Relaxed structures from a DFT study of Sr on Al's site in YAl3N4 (Cm)

They can include metastable forms and reference structures, such as a clean host or a free molecule. Learned potentials proposed many of the starting structures, and made any amorphous part.

A periodic cell (Al53N72SrY18, atomic moments summing to 0.7 μB), relaxed in r2SCAN with forces of up to 0.12 eV/Å left:
144
Lattice="-6.4205 -3.2708 -10.0826 -5.9223 -11.4476 0.0128 -11.8446 6.5415 0.0256" pbc="T T T"
Y -12.325 -11.481 -10.066
Y -24.096 -8.158 -9.95
Y -12.275 -4.892 -10.048
Y -12.268 -1.661 -10.043
N -12.202 -9.805 -8.77
N -18.111 -8.178 -8.754
N -12.235 -6.584 -8.767
N -9.597 -1.517 -8.751
N -9.593 -5.01 -8.718
N -18.091 -4.893 -8.718
N -21.33 -4.848 -8.683
N -12.093 -3.28 -8.662
N -18.135 -1.593 -8.747
N -15.421 -0.055 -8.688
N -12.22 0.014 -8.747
N -12.188 -13.074 -8.603
N -15.457 -9.8 -8.616
N -21.388 -8.179 -8.602
N -9.509 -8.193 -8.604
N -15.46 -6.537 -8.628
N -15.44 -3.262 -8.617
N -18.142 1.615 -8.647
Al -10.5 -9.791 -8.006
Al -16.408 -8.172 -8.008
Al -10.54 -6.578 -8.023
Al -22.246 -6.406 -7.977
Al -16.387 -4.903 -7.985
Al -16.414 -1.652 -7.999
Al -10.523 0.042 -8.022
Al -16.356 1.502 -8.011
Al -10.3 -3.253 -7.89
Al -7.925 -1.556 -7.759
Al -13.71 -6.537 -7.65
Al -7.917 -4.971 -7.736
Al -13.686 -9.784 -7.647
Al -19.591 -8.181 -7.639
Al -19.591 -4.901 -7.637
Al -13.626 -3.262 -7.611
Al -19.589 -1.656 -7.594
Al -13.691 -0.008 -7.646
N -8.277 -3.261 -7.015
N -13.564 -11.43 -6.663
N -13.586 -8.155 -6.654
N -19.427 -6.545 -6.677
N -7.652 -6.543 -6.66
N -13.576 -4.911 -6.654
N -13.514 1.633 -6.68
N -19.499 -3.297 -6.616
N -13.575 -1.617 -6.626
N -10.739 -12.634 -6.197
N -11.082 -9.674 -6.158
N -11.079 -6.498 -6.158
N -16.717 1.232 -6.206
N -16.957 -8.19 -6.14
N -16.957 -4.932 -6.122
N -11.119 -3.253 -6.055
N -17.019 -1.753 -6.147
N -11.038 -0.009 -6.143
Sr -6.051 -3.233 -5.859
Al -11.909 -11.321 -5.669
Al -11.911 1.626 -5.66
Al -11.972 -8.111 -5.631
Al -17.824 -6.555 -5.649
Al -11.969 -4.889 -5.613
Al -17.877 -3.333 -5.595
Al -11.962 -1.618 -5.594
Al -17.844 -0.104 -5.647
Y -9.158 -6.579 -5.069
Y -9.176 -9.861 -5.049
Y -15.05 -8.169 -5.024
Y -20.833 -6.492 -4.992
Y -15.045 -4.891 -5.021
Y -9.192 -3.275 -5
Y -15.109 -1.61 -5.047
Y -9.114 0.015 -5.049
Y -14.955 1.586 -5.029
N -8.977 -8.207 -3.714
N -14.909 -6.534 -3.681
N -9.052 -4.968 -3.708
N -14.903 -3.24 -3.689
N -9.004 -1.598 -3.683
N -8.958 1.644 -3.689
N -14.808 3.259 -3.725
N -8.916 -11.431 -3.627
N -12.239 -8.154 -3.587
N -6.31 -6.552 -3.568
N -18.118 -6.538 -3.57
N -12.262 -4.905 -3.562
N -14.874 -0.02 -3.643
N -6.3 0.013 -3.58
N -12.19 1.619 -3.595
N -18.127 -3.277 -3.548
N -12.226 -1.625 -3.55
N -6.782 -3.279 -3.444
Al -7.272 -8.189 -2.965
Al -13.077 3.26 -3.028
Al -13.209 -6.536 -2.944
Al -7.387 -4.986 -2.906
Al -19.064 -4.885 -2.882
Al -13.203 -3.258 -2.946
Al -7.336 -1.566 -2.873
Al -13.172 -0.014 -2.929
Al -7.252 1.649 -2.946
Al -10.47 -8.184 -2.606
Al -16.37 -6.532 -2.56
Al -10.506 -4.924 -2.576
Al -16.376 -3.259 -2.568
Al -10.481 -1.623 -2.576
Al -16.376 -0.001 -2.568
Al -4.531 -0.003 -2.612
Al -10.438 1.627 -2.588
Al -3.802 -3.28 -2.178
N -10.337 -9.816 -1.627
N -10.363 -6.566 -1.6
N -16.272 -4.895 -1.577
N -10.335 -3.268 -1.614
N -16.254 -1.63 -1.57
N -4.341 -1.601 -1.582
N -10.308 0.009 -1.601
N -10.377 3.263 -1.587
N -4.327 -4.948 -1.549
N -7.821 -8.16 -1.1
N -13.798 -6.548 -1.088
N -7.907 -4.943 -1.058
N -13.756 -3.277 -1.079
N -13.693 -0.021 -1.056
N -7.796 1.639 -1.081
N -13.889 3.265 -1.142
N -7.829 -1.599 -1.017
N -1.833 0.041 -1.03
Al -8.728 -9.772 -0.604
Al -8.758 -6.563 -0.553
Al -14.648 -4.904 -0.567
Al -8.726 -3.261 -0.57
Al -14.625 -1.634 -0.573
Al -8.725 3.244 -0.58
Al -2.779 -1.523 -0.512
Al -8.704 0.022 -0.542
Al -14.613 1.516 -0.442
Y -5.947 -4.914 -0.066
Y -11.874 -6.545 -0.01
Y -11.824 -3.254 0.01
Y -11.773 0.005 0.021
Y -11.914 3.303 -0.01

A periodic cell (Al26N36SrY9, atomic moments summing to 0.9 μB), relaxed in r2SCAN with forces of up to 0.16 eV/Å left:
72
Lattice="0 -9.8123 0 9.1326 0 5.0285 -8.6343 -4.9061 5.0669" pbc="T T T"
Y 0.015 -6.586 0.008
Y 0.049 -9.824 0.115
N 0.138 -4.924 1.308
N 0.138 -8.176 1.464
N 0.144 -1.662 1.464
Al 1.922 -8.092 2.101
Al 1.852 -4.918 2.051
Al 1.927 -1.737 2.106
Al -1.51 -8.133 2.349
Al -1.507 -1.698 2.346
Al -1.323 -4.918 2.46
N -1.835 -9.823 3.097
N 4.731 -8.191 3.394
N -1.231 -6.575 3.434
N -1.227 -3.258 3.428
N 4.74 -1.637 3.384
N 4.708 -4.914 3.46
N 1.599 -7.841 3.922
N 1.221 -4.916 3.89
N 1.616 -1.99 3.928
N -4.702 -9.816 4.003
N 7.19 -6.565 4.018
N -4.594 -6.534 3.997
N -4.589 -3.288 3.998
N 7.196 -3.262 4.022
N 7.255 -0.005 3.999
Sr 0.335 -9.827 4.412
Al 6.327 -8.187 4.443
Al 0.427 -6.508 4.437
Al 0.435 -3.319 4.433
Al 6.334 -1.64 4.438
Al -5.503 -11.473 4.496
Al -5.502 -8.162 4.497
Al -5.507 -4.91 4.502
Al 6.318 -4.913 4.515
Y 3.113 -4.909 4.989
Y -2.656 -13.084 5.097
Y -2.815 -9.814 5.066
Y -8.611 -8.165 5.077
Y 3.37 -8.17 5.134
Y -2.663 -6.554 5.101
Y 3.394 -1.65 5.135
N -2.539 -11.432 6.425
N -2.536 -8.206 6.427
N 5.9 -8.1 6.399
N 3.332 -6.48 6.414
N -2.555 -4.909 6.442
N 3.332 -3.341 6.417
N 5.901 -1.728 6.393
N -5.778 -11.425 6.481
N 3.364 -9.817 6.503
N -5.777 -8.219 6.482
N 0.088 -6.548 6.537
N -5.831 -4.913 6.529
N 6.038 -4.912 6.536
N 0.089 -3.274 6.533
N 0.095 -9.818 6.94
Al 5.031 -6.485 7.145
Al 5.03 -3.341 7.146
Al -0.867 -11.43 7.246
Al 5.232 -9.821 7.238
Al -0.863 -8.206 7.248
Al -0.843 -4.91 7.183
Al -4.038 -11.444 7.52
Al -4.038 -8.199 7.518
Al 1.853 -6.52 7.508
Al -4.077 -4.91 7.492
Al 1.851 -3.3 7.507
Al 1.874 -9.818 7.622
N 2.036 -11.506 8.516
N 2.04 -8.127 8.515
N 1.984 -4.91 8.537

A periodic cell (Al26N36SrY9, net moment 1 μB), relaxed in HSE06:
72
Lattice="0 -9.8123 0 9.1326 0 5.0285 -8.6343 -4.9061 5.0669" pbc="T T T"
Y 0.043 -9.812 0.096
N 0.149 -4.908 1.266
N 0.146 -8.165 1.442
N 0.147 -1.646 1.441
Al 1.844 -4.905 2.046
Al 1.926 -8.082 2.106
Al 1.926 -1.727 2.107
Al -1.508 -8.093 2.308
Al -1.508 -1.724 2.307
Al -1.302 -4.909 2.432
N -1.924 -9.815 3.035
N 4.742 -8.184 3.383
N -1.215 -6.561 3.411
N 4.705 -4.906 3.444
N -1.213 -3.256 3.408
N 4.744 -1.629 3.381
N 1.596 -7.846 3.915
N 1.221 -4.904 3.879
N 1.598 -1.96 3.917
N -4.827 -9.812 3.974
N -4.576 -6.507 3.989
N -4.572 -3.303 3.989
Sr 0.298 -9.81 4.199
Al 6.331 -8.168 4.413
Al 0.444 -6.51 4.408
Al 0.446 -3.298 4.407
Al 6.331 -1.64 4.411
Al -5.51 -4.905 4.503
Al 6.323 -4.904 4.47
Al -5.491 -11.564 4.577
Al -5.493 -8.06 4.577
Y -2.883 -9.811 5.035
Y 3.122 -4.909 4.979
Y 3.375 -8.149 5.112
Y -2.645 -6.522 5.059
Y -2.642 -3.288 5.059
Y 3.381 -1.669 5.113
N -2.606 -11.44 6.365
N 3.564 -9.815 6.405
N -2.606 -8.182 6.363
N 5.958 -8.045 6.352
N 3.345 -6.466 6.411
N -2.531 -4.904 6.415
N 3.345 -3.353 6.411
N 5.957 -1.768 6.351
N -5.778 -11.424 6.493
N -5.779 -8.2 6.493
N 0.095 -6.542 6.531
N -5.823 -4.905 6.524
N 6.062 -4.906 6.508
N 0.094 -3.266 6.529
N -0.336 -9.809 6.611
Al 5.36 -9.813 7.123
Al 5.047 -6.471 7.113
Al 5.047 -3.342 7.113
Al -0.936 -11.497 7.186
Al -0.937 -8.123 7.186
Al -0.835 -4.904 7.173
Al -4.05 -11.451 7.523
Al -4.05 -8.175 7.522
Al 1.874 -6.527 7.503
Al -4.045 -4.907 7.489
Al 1.874 -3.29 7.502
Al 2.659 -9.814 7.931
N 2.075 -11.496 8.532
N 2.073 -8.135 8.533
N 1.985 -4.908 8.537
N -1.427 -11.456 9.026
N -1.427 -8.163 9.026
N -1.374 -4.903 9.052
Y 0.516 -11.481 10.07
Y 0.515 -8.145 10.072

A periodic cell (Al26N36SrY9, charge -1), relaxed in HSE06:
72
Lattice="0 -9.8123 0 9.1326 0 5.0285 -8.6343 -4.9061 5.0669" pbc="T T T"
Y 0.059 -9.813 0.067
N 0.154 -4.907 1.29
N 0.143 -8.162 1.404
N 0.144 -1.65 1.405
Al 1.867 -4.905 2.028
Al 1.918 -8.087 2.079
Al 1.919 -1.723 2.08
Al -1.483 -8.148 2.336
Al -1.483 -1.669 2.335
Al -1.309 -4.909 2.44
N -1.75 -9.815 3.144
N 4.748 -8.19 3.365
N -1.226 -6.567 3.405
N 4.702 -4.906 3.442
N -1.225 -3.25 3.404
N 4.75 -1.623 3.363
N -4.732 -9.81 3.946
N 1.583 -7.854 3.891
N 1.225 -4.905 3.873
N 1.587 -1.958 3.893
N 7.175 -6.556 3.997
N -4.579 -6.528 3.976
N -4.577 -3.278 3.977
N 7.176 -3.252 3.997
Al 6.326 -8.185 4.421
Al 0.438 -6.509 4.394
Al 0.439 -3.302 4.393
Al 6.327 -1.623 4.42
Al -5.518 -11.474 4.475
Sr 0.36 -9.813 4.482
Al -5.517 -8.146 4.475
Al -5.496 -4.904 4.482
Al 6.306 -4.904 4.493
Y -2.855 -9.809 5.024
Y 3.119 -4.908 4.978
Y 3.37 -8.147 5.09
Y -2.648 -6.552 5.068
Y -2.647 -3.259 5.068
Y 3.375 -1.669 5.09
N -2.526 -11.411 6.387
N 3.331 -9.814 6.411
N -2.525 -8.21 6.386
N 5.918 -8.112 6.386
N 3.348 -6.471 6.396
N -2.533 -4.904 6.389
N 3.348 -3.345 6.397
N 5.917 -1.699 6.384
N -5.762 -11.416 6.459
N -5.761 -8.207 6.46
N 0.104 -6.545 6.517
N -5.818 -4.905 6.5
N 6.051 -4.906 6.512
N 0.103 -3.262 6.515
N 0.107 -9.81 6.973
Al 5.044 -6.488 7.121
Al -0.833 -4.903 7.149
Al 5.044 -3.324 7.121
Al -0.865 -11.418 7.232
Al 5.13 -9.812 7.16
Al -0.864 -8.201 7.231
Al -4.018 -11.445 7.5
Al -4.017 -8.181 7.499
Al 1.874 -6.526 7.497
Al -4.046 -4.907 7.466
Al 1.873 -3.288 7.496
Al 1.916 -9.813 7.606
N 2.025 -11.512 8.524
N 2.025 -8.115 8.525
N 2.001 -4.907 8.514
N -1.369 -4.903 9.036
Y 0.498 -11.467 10.077
Y 0.498 -8.157 10.078

A periodic cell (Al26N36SrY9, net moment 1 μB), relaxed in HSE06 with forces of up to 0.15 eV/Å left:
72
Lattice="0 -9.8123 0 9.1326 0 5.0285 -8.6343 -4.9061 5.0669" pbc="T T T"
Y 0.048 -9.811 0.078
N 0.141 -4.896 1.274
N 0.144 -8.174 1.438
N 0.149 -1.647 1.426
Al 1.854 -4.905 2.024
Al 1.931 -8.086 2.087
Al 1.934 -1.727 2.083
Al -1.499 -8.113 2.325
Al -1.494 -1.701 2.318
Al -1.312 -4.899 2.439
N -1.848 -9.814 3.075
N 4.723 -8.188 3.387
N -1.224 -6.561 3.411
N 4.714 -4.906 3.432
N -1.22 -3.242 3.417
N 4.726 -1.633 3.393
N 1.605 -7.853 3.911
N 1.224 -4.904 3.865
N 1.622 -1.966 3.913
N -4.684 -9.811 3.987
N 7.194 -6.558 3.994
N -4.593 -6.525 3.965
N -4.596 -3.278 3.967
N 7.21 -3.252 3.995
Sr 0.328 -9.817 4.355
Al 6.323 -8.179 4.417
Al 0.442 -6.504 4.406
Al 0.441 -3.305 4.41
Al 6.33 -1.635 4.418
Al -5.508 -11.465 4.476
Al -5.492 -8.158 4.466
Al -5.507 -4.904 4.482
Al 6.322 -4.902 4.488
Y 3.124 -4.87 4.953
Y -8.626 -11.485 5.068
Y 3.371 -11.405 5.115
Y -2.813 -9.814 5.069
Y 3.371 -8.142 5.107
Y -2.663 -6.543 5.064
Y -2.666 -3.273 5.064
N -2.54 -11.441 6.397
N -5.777 -8.205 6.449
N -2.536 -8.188 6.397
N 5.904 -8.088 6.38
N 3.341 -6.448 6.37
N -2.549 -4.909 6.404
N 3.335 -3.294 6.374
N 5.911 -1.714 6.375
N -5.777 -11.417 6.458
N 0.101 -6.541 6.512
N -5.821 -4.907 6.51
N 6.046 -4.894 6.512
N 0.1 -3.271 6.512
N 3.375 -9.794 6.555
N 0.081 -9.817 6.887
Al 5.036 -6.463 7.115
Al 5.029 -3.323 7.115
Al -0.87 -11.438 7.219
Al -0.864 -8.191 7.215
Al -0.844 -4.906 7.153
Al 5.333 -9.816 7.255
Al -4.032 -11.446 7.503
Al -4.03 -8.181 7.501
Al 1.864 -6.506 7.471
Al -4.058 -4.909 7.475
Al 1.861 -3.295 7.485
Al 1.819 -9.838 7.628
N 2.021 -11.504 8.51
N 2.055 -8.141 8.46
N 1.988 -4.908 8.514
N -1.381 -4.904 9.042
Y 0.539 -8.14 10.07

A periodic cell (Al26N36SrY9, charge +1, net moment 2 μB), relaxed in HSE06 with forces of up to 0.16 eV/Å left:
72
Lattice="0 -9.8123 0 9.1326 0 5.0285 -8.6343 -4.9061 5.0669" pbc="T T T"
Y 0.018 -9.813 0.099
N 0.151 -4.911 1.271
N 0.157 -8.17 1.456
N 0.157 -1.646 1.453
Al 1.852 -4.907 2.042
Al 1.945 -8.082 2.055
Al 1.945 -1.731 2.058
Al -1.503 -8.081 2.317
Al -1.503 -1.739 2.314
Al -1.318 -4.909 2.419
N -1.894 -9.817 3.038
N 4.711 -8.177 3.41
N -1.215 -6.548 3.42
N 4.718 -4.906 3.439
N -1.213 -3.27 3.418
N 4.716 -1.636 3.404
N 1.563 -7.81 3.884
N 1.262 -4.905 3.891
N 1.571 -2 3.887
N -4.81 -9.81 3.969
N 7.242 -9.809 3.99
N -4.585 -6.502 3.987
N -4.582 -3.306 3.988
Sr 0.345 -9.815 4.13
Al 6.32 -8.162 4.419
Al 0.405 -6.469 4.444
Al 0.41 -3.339 4.442
Al 6.322 -1.646 4.416
Al -5.518 -4.904 4.496
Al 6.336 -4.903 4.462
Al -5.482 -11.561 4.573
Al -5.483 -8.062 4.571
Y -2.859 -9.811 5.043
Y 3.164 -4.906 4.994
Y 3.341 -8.159 5.133
Y -2.662 -6.516 5.064
Y -2.658 -3.293 5.063
Y 3.352 -1.657 5.131
N -2.608 -11.449 6.365
N 3.586 -9.814 6.401
N -2.607 -8.173 6.364
N 5.965 -8.044 6.366
N 3.341 -6.475 6.411
N -2.544 -4.903 6.43
N 3.341 -3.34 6.414
N 5.962 -1.768 6.362
N -5.772 -11.421 6.495
N -0.337 -9.809 6.549
N -5.773 -8.203 6.492
N 0.095 -6.536 6.52
N -5.823 -4.906 6.536
N 6.052 -4.905 6.499
N 0.095 -3.271 6.519
Al 5.393 -9.812 7.134
Al 5.047 -6.473 7.118
Al 5.047 -3.339 7.119
Al -0.934 -11.492 7.173
Al -0.933 -8.127 7.173
Al -0.847 -4.903 7.182
Al -4.039 -11.448 7.529
Al -4.04 -8.178 7.526
Al 1.869 -6.521 7.508
Al -4.045 -4.906 7.512
Al 1.869 -3.292 7.508
Al 2.67 -9.814 7.942
N 2.077 -11.488 8.527
N 2.077 -8.138 8.526
N 1.97 -4.907 8.544
N -1.42 -11.459 9.017
N -1.418 -8.16 9.017
Y 0.517 -11.482 10.068
Y 0.52 -8.15 10.069

A periodic cell (Al26N36SrY9, net moment 1 μB), relaxed in DD-RSH-CAM with forces of up to 0.10 eV/Å left:
72
Lattice="0 -9.8123 0 9.1326 0 5.0285 -8.6343 -4.9061 5.0669" pbc="T T T"
Y 0.043 -9.812 0.089
N 0.149 -4.908 1.265
N 0.144 -8.164 1.432
N 0.144 -1.646 1.432
Al 1.842 -4.905 2.044
Al 1.921 -8.08 2.104
Al 1.92 -1.729 2.105
Al -1.504 -8.094 2.307
Al -1.504 -1.723 2.306
Al -1.302 -4.909 2.429
N -1.92 -9.815 3.036
N 4.745 -8.184 3.389
N -1.213 -6.561 3.408
N 4.705 -4.906 3.443
N -1.211 -3.256 3.406
N 4.746 -1.629 3.387
N 1.592 -7.846 3.911
N 1.224 -4.903 3.879
N 1.594 -1.96 3.912
N -4.824 -9.811 3.976
N -4.576 -6.508 3.989
N -4.573 -3.302 3.989
Sr 0.294 -9.81 4.207
Al 6.33 -8.167 4.415
Al 0.446 -6.508 4.398
Al 0.447 -3.3 4.397
Al 6.33 -1.641 4.413
Al -5.508 -4.905 4.502
Al 6.32 -4.904 4.467
Al -5.49 -11.565 4.581
Al -5.492 -8.058 4.58
Y -2.886 -9.812 5.035
Y 3.123 -4.909 4.982
Y 3.371 -8.151 5.111
Y -2.645 -6.521 5.057
Y -2.642 -3.289 5.057
Y 3.377 -1.667 5.112
N -2.613 -11.442 6.361
N 3.571 -9.814 6.407
N -2.613 -8.18 6.359
N 5.963 -8.045 6.356
N 3.346 -6.469 6.409
N -2.531 -4.905 6.415
N 3.346 -3.35 6.409
N 5.961 -1.767 6.355
N -5.781 -11.425 6.494
N -5.781 -8.198 6.494
N 0.094 -6.544 6.539
N -5.821 -4.905 6.529
N 6.057 -4.906 6.51
N 0.093 -3.264 6.538
N -0.35 -9.809 6.621
Al 5.366 -9.813 7.12
Al 5.045 -6.473 7.112
Al 5.045 -3.341 7.112
Al -0.952 -11.5 7.188
Al -0.952 -8.119 7.188
Al -0.839 -4.904 7.174
Al -4.048 -11.454 7.523
Al -4.048 -8.173 7.522
Al 1.882 -6.53 7.507
Al -4.038 -4.907 7.493
Al 1.882 -3.287 7.506
Al 2.68 -9.815 7.936
N 2.084 -11.491 8.535
N 2.082 -8.139 8.536
N 1.992 -4.908 8.537
N -1.43 -11.457 9.026
N -1.43 -8.162 9.026
N -1.377 -4.903 9.052
Y 0.516 -11.478 10.066
Y 0.516 -8.148 10.067

A periodic cell (Al26N36SrY9, charge -1), relaxed in DD-RSH-CAM:
72
Lattice="0 -9.8123 0 9.1326 0 5.0285 -8.6343 -4.9061 5.0669" pbc="T T T"
Y 0.058 -9.813 0.062
N 0.152 -4.907 1.289
N 0.141 -8.161 1.397
N 0.142 -1.65 1.398
Al 1.864 -4.905 2.026
Al 1.913 -8.084 2.077
Al 1.914 -1.726 2.078
Al -1.479 -8.151 2.336
Al -1.48 -1.667 2.336
Al -1.308 -4.909 2.438
N -1.741 -9.815 3.148
N 4.751 -8.19 3.369
N -1.223 -6.566 3.405
N 4.703 -4.907 3.442
N -1.223 -3.251 3.404
N 4.753 -1.624 3.367
N -4.728 -9.809 3.946
N 1.581 -7.851 3.887
N 1.228 -4.905 3.872
N 1.585 -1.96 3.888
N 7.173 -6.556 3.998
N -4.578 -6.529 3.975
N -4.577 -3.277 3.976
N 7.174 -3.251 3.998
Al 6.325 -8.184 4.422
Al 0.44 -6.507 4.385
Al 0.441 -3.304 4.385
Al 6.326 -1.624 4.42
Al -5.517 -11.473 4.473
Sr 0.364 -9.812 4.489
Al -5.517 -8.147 4.474
Al -5.494 -4.904 4.481
Al 6.304 -4.904 4.491
Y -2.852 -9.81 5.024
Y 3.121 -4.908 4.979
Y 3.366 -8.146 5.087
Y -2.647 -6.552 5.067
Y -2.646 -3.259 5.067
Y 3.371 -1.67 5.088
N -2.527 -11.412 6.387
N 3.326 -9.814 6.408
N -2.526 -8.21 6.386
N 5.919 -8.114 6.39
N 3.348 -6.473 6.395
N -2.533 -4.905 6.387
N 3.348 -3.343 6.395
N 5.918 -1.698 6.388
N -5.764 -11.416 6.46
N -5.763 -8.207 6.46
N 0.104 -6.545 6.524
N -5.816 -4.905 6.505
N 6.047 -4.905 6.515
N 0.104 -3.262 6.522
N 0.103 -9.809 6.982
Al 5.041 -6.489 7.12
Al -0.837 -4.903 7.149
Al 5.04 -3.323 7.12
Al -0.871 -11.417 7.235
Al 5.123 -9.812 7.158
Al -0.869 -8.202 7.235
Al -4.015 -11.446 7.501
Al -4.014 -8.181 7.5
Al 1.88 -6.527 7.5
Al -4.04 -4.907 7.47
Al 1.88 -3.288 7.499
Al 1.916 -9.813 7.606
N 2.029 -11.51 8.525
N 2.029 -8.116 8.526
N 2.007 -4.907 8.516
N -1.373 -4.903 9.036
Y 0.497 -11.466 10.075
Y 0.498 -8.159 10.075

A periodic cell (Al26N36SrY9, net moment 1 μB), relaxed in DD-RSH-CAM:
72
Lattice="0 -9.8123 0 9.1326 0 5.0285 -8.6343 -4.9061 5.0669" pbc="T T T"
Y 0.049 -9.811 0.068
N 0.142 -4.898 1.278
N 0.141 -8.174 1.426
N 0.146 -1.641 1.421
Al 1.855 -4.905 2.025
Al 1.924 -8.086 2.081
Al 1.928 -1.725 2.081
Al -3.783 -9.814 2.237
Al -1.492 -8.115 2.323
Al -1.487 -1.695 2.319
Al -1.31 -4.899 2.439
N -1.848 -9.812 3.08
N 4.726 -8.189 3.389
N -1.221 -6.561 3.409
N 4.714 -4.906 3.432
N -1.218 -3.241 3.414
N 4.728 -1.63 3.394
N 1.598 -7.855 3.902
N 1.231 -4.903 3.869
N 1.615 -1.961 3.907
N -4.678 -9.81 3.989
N 7.191 -6.559 3.998
N -4.594 -6.527 3.961
N -4.594 -3.277 3.964
N 7.203 -3.251 4
Sr 0.322 -9.816 4.371
Al 6.323 -8.179 4.418
Al 0.443 -6.502 4.394
Al 0.444 -3.305 4.398
Al 6.328 -1.634 4.419
Al -5.507 -11.463 4.474
Al -5.496 -8.159 4.465
Al -5.504 -4.903 4.477
Al 6.318 -4.903 4.485
Y -8.601 -8.143 5.047
Y 3.13 -4.877 4.958
Y -8.625 -11.479 5.063
Y 3.369 -11.42 5.103
Y -2.817 -9.815 5.075
Y 3.363 -8.146 5.093
Y -2.665 -6.545 5.059
Y -2.666 -3.271 5.061
N -2.539 -11.443 6.399
N -2.537 -8.185 6.399
N 5.908 -8.095 6.386
N 3.342 -6.465 6.365
N -2.548 -4.909 6.396
N 3.338 -3.294 6.372
N 5.914 -1.708 6.383
N -5.779 -11.419 6.459
N 3.362 -9.798 6.54
N -5.779 -8.203 6.453
N 0.102 -6.543 6.521
N -5.817 -4.906 6.509
N 6.041 -4.897 6.513
N 0.1 -3.269 6.52
N 0.077 -9.815 6.909
Al 5.032 -6.471 7.112
Al 5.029 -3.321 7.114
Al -0.875 -11.437 7.227
Al -0.871 -8.189 7.224
Al -0.846 -4.906 7.151
Al -4.027 -11.448 7.504
Al -4.026 -8.178 7.503
Al 1.87 -6.511 7.475
Al -4.051 -4.908 7.471
Al 1.867 -3.291 7.486
Al 1.816 -9.828 7.635
N 2.026 -11.496 8.508
N 2.05 -8.139 8.473
N 1.997 -4.906 8.51
N -1.383 -4.905 9.041

A periodic cell (Al26N36SrY9, charge +1, net moment 2 μB), relaxed in DD-RSH-CAM with forces of up to 0.16 eV/Å left:
72
Lattice="0 -9.8123 0 9.1326 0 5.0285 -8.6343 -4.9061 5.0669" pbc="T T T"
Y 0.025 -9.823 0.09
N 0.148 -4.926 1.274
N 0.151 -1.653 1.429
N 0.158 -8.187 1.477
Al 1.96 -8.097 1.997
Al 1.847 -4.906 2.042
Al 1.92 -1.739 2.102
Al -1.512 -8.098 2.32
Al -1.492 -1.739 2.309
Al -1.316 -4.911 2.421
N -1.901 -9.825 3.047
N 4.706 -8.179 3.413
N -1.222 -6.562 3.427
N 4.717 -4.9 3.436
N -1.196 -3.274 3.409
N 4.739 -1.632 3.394
N 1.561 -7.771 3.845
N 1.267 -4.915 3.893
N 1.583 -1.952 3.918
N -4.821 -9.811 3.977
N -4.594 -6.507 3.976
N -4.574 -3.304 3.995
Sr 0.322 -9.802 4.157
Al 6.317 -8.164 4.416
Al 0.451 -3.304 4.415
Al 6.332 -1.645 4.413
Al 0.372 -6.421 4.458
Al -5.513 -4.905 4.487
Al 6.33 -4.902 4.456
Al -5.484 -11.562 4.574
Al -5.499 -8.06 4.576
Y -2.881 -9.814 5.045
Y 3.171 -4.892 4.997
Y -2.68 -6.51 5.064
Y -2.64 -3.294 5.054
Y 3.378 -1.672 5.119
Y 3.364 -8.173 5.151
N -2.61 -11.451 6.364
N 3.583 -9.815 6.41
N -2.614 -8.173 6.354
N 5.959 -8.054 6.363
N 3.335 -6.482 6.393
N -2.539 -4.899 6.423
N 3.35 -3.34 6.428
N 5.972 -1.771 6.361
N -5.769 -11.425 6.502
N -5.783 -8.2 6.494
N 0.091 -6.539 6.512
N -5.822 -4.904 6.534
N 6.049 -4.91 6.504
N 0.096 -3.265 6.53
N -0.351 -9.808 6.571
Al 5.386 -9.828 7.129
Al 5.039 -6.475 7.109
Al 5.053 -3.336 7.124
Al -0.942 -11.496 7.177
Al -0.952 -8.126 7.175
Al -0.846 -4.893 7.176
Al -4.029 -11.448 7.532
Al -4.043 -8.171 7.518
Al 1.88 -6.524 7.511
Al -4.034 -4.907 7.506
Al 1.875 -3.285 7.511
Al 2.68 -9.818 7.947
N 2.075 -11.491 8.547
N 2.076 -8.138 8.524
N 1.979 -4.907 8.539
N -1.427 -11.46 9.019
N -1.418 -8.162 9.016
N -1.389 -14.709 9.05
Y 0.507 -11.496 10.077
Y 0.521 -8.161 10.068
